Computed values

Nb2WTiO8 (Cmmm); DFT (PBEsol); lowest optical phonon at the zone centre (negative if imaginary) 110.3 cm⁻¹
O6P4S (P21/c), at 1 GPa; rVV10; lowest optical phonon at the zone centre (negative if imaginary) 50.78 cm⁻¹
ZrPb2 (Fddd); SevenNet-l3i5 (machine-learned potential); lowest optical phonon at the zone centre (negative if imaginary) 33.78 cm⁻¹
Cu9Ni (Cm); MEAM (force field); lowest optical phonon at the zone centre (negative if imaginary) 96.71 cm⁻¹